At the ωB97X-D3(BJ) level, gaseous Co(MeCp)(chd)⁺ (doublet, cation of: (1,3-cyclohexadiene)(methylcyclopentadienyl)cobalt) shows a Co Hirshfeld charge of 0.20 e, a Hirshfeld (stockholder) charge of the MeCp moiety of 0.32 e, a Hirshfeld charge on the 1,3-cyclohexadiene ligand of 0.48 e, a Hirshfeld spin population ρ<sub>spin</sub>(Co) of 0.93, a methylcyclopentadienyl Hirshfeld spin population of 0.01 and a Hirshfeld spin population on the 1,3-cyclohexadiene ligand of 0.05. According to HSE06, the P_Si–H complex near the Si(001)/Si<sub>2</sub>N<sub>2</sub>O interface (3.5 Å into the Si from interface 1) (remark: one site in one model; includes a wider rearrangement of the stack; an unsure charge correction; not checked against measurements) has a defect passivation energy with chemical potentials set by H<sub>2</sub> molecules (Fermi energy at Si midgap, negative if exothermic) of -0.80 eV. According to RPBE on r2SCAN geometries, Ge<sub>i</sub> migration in niobium nitride Nb<sub>2</sub>N (P-31m) (remark: not checked against measurements; a lower, disordered structure isn't counted) has an E<sub>m</sub> in the (001) plane of 1.88 eV, a migration energy for three-dimensional diffusion of 2.72 eV, a solution energy at the highest saddle point, relative to bulk Ge of 6.03 eV, an energy cost of the true interstitial over the most stable form, where it replaces a host atom on its site of 0.56 eV and a migration barrier for purely interstitial diffusion, without occupying a host lattice site of 1.32 eV. At the HSE06 level, interstitial H in amorphous In-Mg oxide (In:Mg = 5:1) (145-atom sample no. 4, Fermi level at the conduction band minimum, against ½H2) (remark: a learned potential made the glass; the activation energy is too high, to judge by measurements on In-Ga-Zn oxides) shows a formation energy of the most stable site plus percolation barrier for migration, charge +1 of -0.07 eV. According to r2SCAN, an extra C atom in amorphous Ru80P20 (in one cell, at the highest saddle of the easiest endless path, with nearby atoms Ru 1.87, Ru 1.91, Ru 2.09, Ru 2.16, Ru 2.26, Ru 2.36 Å away, without zero-point energy) (remark: not checked against measurements; for H in metallic glasses such barriers are mostly above the measured ones; a learned potential made the glass) has an activation energy for carbon permeation per atom, relative to diamond of 1.86 eV and an energy barrier to diffusion E<sub>diff</sub> of 1.49 eV. According to HSE06 at r2SCAN's lattice, the Ge–O complex (GeC–OC) in C (Fd-3m) (charge -1, C1 symmetry) has an O–C bond length at the defect of 1.300 Å. According to r2SCAN, vacant O site near the boundary between non-crystalline La<sub>2</sub>O<sub>3</sub> and non-crystalline HfO<sub>2</sub> (5.2 Å into the amorphous HfO2 from interface 2, at a site bonded to 3 Hf, Fermi level at the VBM of amorphous La2O3, against O2 molecules) (remark: one site in one model; includes a wider rearrangement of the stack; not converged with the cell's size; a lower structure may be missing; not checked against measurements) has an E<sub>form</sub>(q = +2) of 0.63 eV. At the r2SCAN on HSE06 geometries level, the B–S complex (BGe–SGe) in alpha-Ge (at the measured lattice, charge 0, spin 1/2, about Cs symmetry, nucleus: Ge with 4 Ge at 2.42 to 2.44 Å, 2.42 Å from the atom with the most spin) shows an integrated spin magnetization in the atom's Voronoi volume of 0.046 electrons. At the PBE0-D3(BJ)//ωB97X-D3(BJ) level, the gas-phase dissociative ionization e⁻ + SeMe(NEt2) → SeMe + NEt2⁺ (rearranged) + 2 e⁻ (remark: not checked against measurements) shows a thermodynamic threshold energy at 0 K of 7.08 eV. According to HSE06, Mg on Hf's site near the interface of amorphous HfO2 on amorphous InGaZn4O7 (0.7 Å into the amorphous HfO2 from interface 1, at a site bonded to 5 O) (remark: one site in one model; involves a charge at which the stack's own anions bond to each other; not converged with the cell's size; this method missed its lab check) has an effective U for charge state +1 of -0.53 eV and an effective U for charge state -1 of -0.37 eV. According to LAK on r2SCAN geometries, a Zn atom (neighbours O at 1.87, 1.93 and 1.93 Å; nearest metal Ga at 3.13 Å; 2.02 Å from the defect) at an O vacancy with two H 2.4 and 2.7 Å away (charge +1; as H2; the missing O was bonded to 1 In, 1 Ga and 1 Zn; the metals nearest to the vacant site are Ga at 2.0 Å, Zn at 2.0 Å, In at 2.9 Å, Ga at 3.1 Å and Ga at 3.2 Å) in amorphous multicomponent oxide with In, Ga and Zn cations in a mole ratio of 1:2:1 (remark: not checked against measurements; a learned potential made the glass; the isotropic part lacks core polarization; this form is never the stable one in HSE06) has an A<sub>iso</sub>(⁶⁷Zn) of 69.6 MHz, a principal ⁶⁷Zn HFCC (smallest in magnitude) of 61.9 MHz, a ⁶⁷Zn HFC tensor principal value of intermediate magnitude of 64.5 MHz and a largest-magnitude ⁶⁷Zn A-tensor principal component of 82.4 MHz. At the PBE0-D3(BJ)/SMD//B3LYP-D4 level, the Si-H bond cleavage of cluster SiH(GeH<sub>3</sub>)<sub>2</sub>-H (SiGe model) by acid hydrolysis, H<sub>3</sub>O⁺(aq) (3 further explicit waters, etchant at 1 mol/L, direct path with no adduct) (remark: this method missed its lab check; probably too high, as the hydronium must stay beside the bond) shows a ΔG<sub>RC</sub> relative to isolated reactants (T = 25 °C) of 29.2 kJ mol⁻¹, a free energy barrier measured from the isolated reactants at 25 °C for forming Si–O and breaking Si–H with 3 H transfers of 129.0 kJ mol⁻¹ and a product-complex free energy at 25 °C, referenced to the free reactants of -4.4 kJ mol⁻¹. According to r2SCAN, zinc- and zirconium-codoped wurtzite GaN, with 8.33% and 8.33% of cation sites occupied, respectively ((0001) film at -2% biaxial strain, one quasi-random Ga40Zn4Zr4N48 cell, uniform polarization reversal through the layered hexagonal structure) (remark: not checked against measurements) has a polarization switching barrier of 536.5 meV per formula unit, a ΔE(reversed − initial), same dopant site occupancy of 2.4 meV per formula unit and a c-axis spontaneous polarization, half the polarization change on switching of 135.4 μC cm⁻². At the r2SCAN+rVV10 level, a surface O atom (bonded to 2 Ti, and to Ti of the adsorbate; 1.0 Å below the adsorbate-free surface's top heavy atom) beside the adsorbed product of the step O-Ti(OMe)3* + H2O → O-Ti(OH)(OMe)2* + MeOH (earlier: Ti(OMe)4 monomer binds at O-H and loses OMe as MeOH) on OH-terminated anatase TiO<sub>2</sub>(001) (4.7 terminal OH nm⁻²) (coverage 0.78 per nm²) (remark: the real surface's full reconstruction is left out; the product may have lower forms) shows a minimum bond distance r<sub>min</sub>(O–Ti) of 1.98 Å, a length of the longest oxygen–titanium bond of 2.34 Å and an O–Ti bond length to the adsorbate of 1.87 Å. According to r2SCAN+rVV10, the band of the antisymmetric deformation of CH3 bonded to N (12 modes per cell) at the reacting site after the step O-H* + HfCp(NMe2)3 → O-Hf(NMe2)3* + CpH on alpha-cristobalite SiO<sub>2</sub> (101) surface carrying 4.9 × 10¹⁴ single silanols/cm² (1.6 nm² cell) (remark: such values missed their lab check in r2SCAN+rVV10; the product may have lower forms) has a minimum harmonic wavenumber among the band's modes of 1457 cm-1, a maximum harmonic wavenumber among the band's modes of 1509 cm-1, a harmonic frequency ω seen with the IR field perpendicular to the surface plane of 1485 cm-1 and a harmonic IR band position for light polarized parallel to the surface of 1478 cm-1. According to r2SCAN, an O atom (bonded to 1 In and 3 Zn at 1.92 to 2.24 Å) in amorphous In-Ga-Zn oxide (In:Ga:Zn = 1:3:6) (defect-free, quenched sample 5) (remark: such values missed their lab check; a learned potential made the glass) has a NQCC C_Q for ¹⁷O of -2.19 MHz and an asymmetry η<sub>Q</sub> of the quadrupole coupling tensor of 0.11. At the LAK on r2SCAN geometries level, InAs (space group F-43m) doped with 2.8×10²⁰ cm⁻³ Hg occupying 1.56% of the In sublattice (periodic array of neutral dopants, at the undoped r2SCAN+rVV10 lattice, no spin-orbit coupling) (remark: the same calculation in HSE06 missed its lab check) shows a computed change in the gap between the host-like VBM and CBM on doping of -0.062 eV. According to HSE06, P on Te's site in BiSbTe3 (P2/m) (an ordered alloy, on the 2n site with 1 Sb + 2 Bi neighbours at a mean 3.04 Å) (remark: this method missed its lab check) has a most positive stable charge state of 0.00 e and a lowest stable defect charge state of -1 e. At the LC-ωPBE-D3(BJ)/SMD//B3LYP-D4 with no outer waters level, the aqueous equilibrium [Cu(CN)(H2O)3] + CN⁻ ⇌ [Cu(CN)2(H2O)]⁻ + 2 H2O (ligand, in any protonation state: cyanide) (remark: the same calculation in ωB97M-V/SMD missed its lab check; the method's mean absolute error on like measurements is 10.4 log units) shows a log10 of the stability constant at 25 °C of 17.6. According to transition-state theory with Eckart tunneling on ωB97M-V//ωB97X-D3(BJ), the gas-phase protolysis Rh(C2H4)2(acac) + PH3 → Rh(C2H4)2(PH2) + Hacac (Hacac: acetylacetone (enol), acac: acetylacetonate) (remark: this method missed its lab check on rates) has a common logarithm of the limiting high-pressure reaction probability per collision at 100 °C of -16.0, a common logarithm of the limiting high-pressure reaction probability per collision at 200 °C of -13.4, a common logarithm of the limiting high-pressure reaction probability per collision at 300 °C of -11.7 and a common logarithm of the limiting high-pressure reaction probability per collision at 400 °C of -10.4. According to BEEF-vdW on rescaled rev-vdW-DF2 geometries, subsurface interstitial Cl under the Al-terminated γ-TiAl(110) surface (indices of the four-atom cell, 1.5 Cl atoms/nm², most stable site up to 2.15 Å deep) (remark: the same calculation in rev-vdW-DF2 missed its lab check on pure metals; metastable, as a structure with a displaced host atom lies lower) has a formation energy of absorbed chlorine from HCl(g) with ½ H<sub>2</sub>(g) as byproduct (negative means exothermic) of 2.90 eV and a relative energy vs. surface Cl of 4.22 eV. According to LAK on r2SCAN geometries, an O atom (bonded to 2 In and 1 Ga; 3.31 Å from the defect) at interstitial H (charge -1; as a hydroxyl; nearest metals In at 2.5 Å, In at 2.6 Å, In at 2.7 Å, Ga at 2.8 Å and Ga at 3.1 Å) in amorphous In-Ga oxide (In:Ga = 2:1) (remark: such values missed their lab check; a learned potential made the glass; metals trap two of the electrons, and in HSE06 such forms are almost never as stable as charge +1; includes a lasting rearrangement of the glass) has a NQCC C_Q for ¹⁷O of 5.21 MHz. At the r2SCAN+rVV10 level, polar Pca2₁ HfO<sub>2</sub> with cation-site fractions of 6.25% Ba and 12.5% Nb (stress-free, one quasi-random Hf26Nb4Ba2O64 cell, uniform polarization reversal through the tetragonal structure) (remark: this method missed its lab check; real films switch at far lower fields) shows an intrinsic switching field from the maximum slope of the energy path, forward of 14.1 MV/cm and an intrinsic coercive field from the maximum slope of the switching path, backward of 13.8 MV/cm. According to collision-limit rate theory on ωB97M-V//ωB97X-D3(BJ), the homogeneous gas-phase protolytic reaction between TiH<sub>3</sub>F and H<sub>2</sub> producing TiH<sub>4</sub> and HF (remark: this method missed its lab check on rates; no saddle was found, and the real rate may be far lower) has an upper bound on log10 k<sub>HPL</sub> at 100 °C (k in cm³/molecule/s) of -41.2, an upper bound on log10 k<sub>HPL</sub> at 200 °C (k in cm³/molecule/s) of -34.3, an upper bound on log10 k<sub>HPL</sub> at 300 °C (k in cm³/molecule/s) of -29.8 and an upper bound on log10 k<sub>HPL</sub> at 400 °C (k in cm³/molecule/s) of -26.7. According to r2SCAN on r2SCAN+rVV10 geometries, a Si atom (in C4H13N2Si; bonded to H and 2 N, and to O of the surface) of the adsorbed product of the step O-H* + SiH(NMe2)3 → O-SiH(NMe2)2* + HNMe2 on hydroxylated (-111) surface of monoclinic HfO<sub>2</sub> (2.3 terminal OH/nm², 2.3 bridging OH/nm², 2.3 H<sub>2</sub>O/nm²) (coverage 0.76 per nm²) (remark: the product may have lower forms) has an initial-state Bader charge of Si (no core hole) of 3.00 e, a net Bader charge of the core-ionized silicon atom, core-hole charge included of 2.80 e and an adsorbate's uptake of Bader electrons in response to core ionisation (overstates the charge transfer) of 0.29. According to r2SCAN, interstitial O near the interface of Al2O3 on cation-terminated In0.5Ga0.5As(001) (0.7 Å into the In0.5Ga0.5As from interface 2, the lower cation-terminated (001) face of In0.5Ga0.5As against Al2O3, bonded to 1 Al + 1 Ga + 1 In at charge 0, bonded to 1 Al + 1 Ga at charge -2) (remark: one site in one model; the defect moves or rebonds away from this site; not converged with the cell's size; the same calculation in HSE06 missed its lab check) has an effective U for charge state -1 of -0.95 eV. According to r2SCAN+rVV10//rev-vdW-DF2, Hf(NH<sub>2</sub>)F<sub>2</sub> on the Hf/N-terminated (100) surface of HfN (remark: the same calculation in rev-vdW-DF2 missed its lab check) has an energy of formation from Hf(s), HF(g), NH<sub>3</sub>(g) and H<sub>2</sub>(g) of -6.52 eV. According to transition-state theory on r2SCAN+rVV10, Ti/ZrN(100) (single adatom, bare surface) (remark: this method missed its lab check on barriers; the program warned about an electronic state) has an adatom hop rate per path along the easy diffusion direction at 25 °C of 2.6e-07 s⁻¹, an adatom hop rate per path along the easy diffusion direction at 100 °C of 0.0018 s⁻¹, an adatom hop rate per path along the easy diffusion direction at 250 °C of 41 s⁻¹ and an adatom hop rate per path along the easy diffusion direction at 400 °C of 11000 s⁻¹. At the DD-PBE0 on HSE06 geometries level, Sr replacing Zr (SrZr) in monoclinic ZrO<sub>2</sub> (P2<sub>1</sub>/c) (charge -1, spin 1/2, about C1 symmetry, nucleus: Sr with 7 O at 2.29 to 2.49 Å, part of the defect, 2.38 Å from the atom with the most spin) (remark: this charge is never the stable one) shows an integrated spin magnetization in the atom's Voronoi volume of 0.017 electrons. At the LDA level, polar Pca2₁ Hf<sub>0.5</sub>Zr<sub>0.5</sub>O<sub>2</sub> with cation-site fractions of 3.12% Zn and 3.12% W (stress-free, one quasi-random Hf15Zr15ZnWO64 cell) (remark: not checked against measurements) shows a unit-cell dimension a of 5.192 Å, a b-axis lattice parameter of 4.988 Å and a c-axis lattice parameter of 5.010 Å. According to harmonic transition-state theory on rev-vdW-DF2, adsorbed CH<sub>3</sub>NC(CH)N → adsorbed CH<sub>3</sub>NCCH + adsorbed N on θ-CuAl<sub>2</sub>(101) with Al/Cu termination (remark: this method missed its lab check on barriers; the surface itself rearranges) has a 200 °C forward rate constant, log10(k/s⁻¹) of 2.0, a 300 °C forward rate constant, log10(k/s⁻¹) of 4.1, a 400 °C forward rate constant, log10(k/s⁻¹) of 5.6 and a common logarithm of the rate constant of the back reaction in s⁻¹ per site, at 300 °C and unit coverages of 8.2. According to r2SCAN+rVV10//rev-vdW-DF2, the surface reaction CH<sub>3</sub>CH<sub>2</sub>OH_ads → CH<sub>3</sub>CH<sub>2</sub>O_ads + H_ads on Ru(0001) with 5.9 × 10¹⁴ cm⁻² of preadsorbed CH<sub>3</sub> (1.02 nm² cell) (remark: not checked against measurements) has a reaction energy with each species adsorbed separately of -0.70 eV.